Calculated properties

Crystal & Case & Theory & Remark & Result \\
\hline
non-polar o-HfO₂ (Pbcn) with 1.56% of the O sites empty and no compensating dopant & pseudomorphic to the polar phase's (001) plane biaxially strained by 0%, adopting its own minimum-energy orientation, Hf₃₂O₆₃ cell & r2SCAN+rVV10 & - & effective coordination number of hafnium 5.8; average bond length of Hf 2.091 angstrom; effective coordination number of oxygen 2.9; average bond length of O 2.091 angstrom \\
t-HfO₂ (space group P42/nmc) with 3.12% of the anion sites occupied by Se & Hf₃₂O₆₂Se₂ supercell, cell shape and volume relaxed to zero stress & r2SCAN+rVV10 & the tetragonal cell is distorted, and is tetragonal only on average & effective coordination number of hafnium 6.2; average bond length of Hf 2.127 angstrom; effective coordination number of oxygen 3.2; average bond length of O 2.127 angstrom; effective coordination number of selenium 3.9; average bond length of Se 2.631 angstrom \\